Computed values

## La4Y2O9 (C2/m), -0.75% (001) biaxial strain
DFT (r2SCAN) results
d_max from La to its first coordination shell: 2.828 angstrom
perpendicular strain ε⊥ along the (001) normal: 0.398 %